DFT results

We ran r2SCAN meta-GGA on an Al2CoFe(112) slab (No. 139) (Al2CoFe termination above Al2CoFe) and found that its sphere-integrated magnetisation of the outermost iron atoms is 2.60 Bohr magnetons and its sphere-integrated magnetisation of the outermost cobalt atoms is 1.09 Bohr magnetons.

When a Magnéli phase O15V8(011) slab (O termination above O and 2 O) is calculated with r2SCAN meta-GGA, the sphere-integrated magnetisation of the outermost vanadium atoms is 0.80 Bohr magnetons.

When a Co2F8MgSr(011) slab (No. 10) (half a layer of MgF2 termination above F) is calculated with r2SCAN+U, the sphere-integrated magnetisation of the outermost cobalt atoms is 2.55 Bohr magnetons.

We ran r2SCAN+rVV10 on the (10-11) surface of CsGdS2 (R-3m) (ending in half a plane of Cs over S) and found that its sphere-integrated magnetisation of the outermost gadolinium atoms is 6.96 Bohr magnetons.